Calculated properties

titanium monotelluride (TiTe) [P6̄m2] was studied in DFT (PBEsol), where its mean density of states in a window of roughly ±0.2 eV centred on E_F equals 0.304 states/eV per atom and its average electron speed at the Fermi level equals 1.929 10⁵ m/s.
PbH₄ [C2/c] (2 GPa) was studied in WC (remark: doubtful), where its directional harmonic mean hole mass ⟨1/m_h*⟩⁻¹ equals 0.880 m_e.
La3PtGa5 [P-62m] was studied in DFT (r2SCAN), where its cell volume per atom equals 23 Å3/atom.
thiourea (CH4N2S) [Pnma] (-1.2% uniaxial strain along [001]) was studied in PET-MAD-S 1.6+D3(BJ) (machine-learned potential), where its strain energy equals 0.077 meV atom⁻¹ and its uniaxial stress (tension positive) equals -0.219 GPa.
C22H12N2O2S [P-1] (at 0.5 GPa) was studied in rVV10 (remark: doubtful), where its directional harmonic mean hole mass ⟨1/m_h*⟩⁻¹ equals 6.093 m_e.
Within DFT (PBEsol), FeCo2Ir2ZnGa2 [P4mm] is found to have a magnetization M of 0.6 Bohr magnetons per atom.
FeIr₂Zn [R3̄m] (tetrahedral spin order) was studied in DFT (r2SCAN), where its largest single-site spin moment (m_max) equals 3.143 μ_B.
Within rSCAN, TaNbMo2 [Pmmm] is found to have a mean density of states in a window of roughly ±0.2 eV centred on E_F of 0.660 states/eV per atom and an average electron speed at the Fermi level of 6.950 10⁵ m/s.